DFT results

Al monovacancy on the Al termination of D022-type Al₃Nb(110), lowest-energy termination, no surface reconstruction
functional: r2SCAN meta-GGA
remark: not checked against measurements
effective formation energy for the stoichiometric composition of the bulk at 300 °C, relative to that bulk: 1.44 eV

Pt₂Al₃ (space group P3̄m1), V_Pt-V_Al divacancy
functional: DFT (PBEsol)
remark: the same calculation in r2SCAN missed its lab check on diffusion in compounds
effective defect formation energy in the stoichiometric compound at 300 °C: 2.90 eV

the Al vacancy on Al-terminated CsCl-type RhAl(111), ideal cut, lowest-energy termination
functional: RPBE
remark: not checked against measurements; this ideal face wouldn't be stable in equilibrium
effective formation energy for the stoichiometric composition of the bulk at 300 °C, relative to that bulk: 0.45 eV

V_Si at the Ni/Si-terminated L1_2 Ni₃Si(110) surface, lowest-energy termination, no surface reconstruction
functional: DFT (PBEsol)
remark: not checked against measurements
effective formation energy for the stoichiometric composition of the bulk at 300 °C, relative to that bulk: 1.00 eV

Re2Al (space group I4/mmm), Re-Al divacancy
functional: r2SCAN meta-GGA
remark: this method missed its lab check on diffusion in compounds; uses lower magnetic states in which it wasn't relaxed
effective defect formation energy in the stoichiometric compound at 300 °C: 5.42 eV

the Mo vacancy on Al-terminated A15 Mo3Al(210), ideal cut, lowest-energy termination
functional: DFT (PBEsol)
remark: not checked against measurements; this ideal face wouldn't be stable in equilibrium
effective formation energy for the stoichiometric composition of the bulk at 300 °C, relative to that bulk: -0.13 eV

Ca monovacancy on I4/mmm Al₄Ca(001) with Ca termination, lowest-energy termination, no surface reconstruction
functional: DFT (PBEsol)
remark: not checked against measurements; this ideal face wouldn't be stable in equilibrium
effective formation energy for the stoichiometric composition of the bulk at 300 °C, relative to that bulk: -0.14 eV

Y adatom on Al/Y-terminated D019 Al3Y(10-10), lowest-energy termination, no surface reconstruction
functional: RPBE
remark: not checked against measurements
effective formation energy for the stoichiometric composition of the bulk at 300 °C, relative to that bulk: 1.46 eV